Q: What does DFT-r2SCAN give for Ba3Al10TiO20 in C2/m?
A: The net magnetic moment μ is 0.00 Bohr magnetons per atom.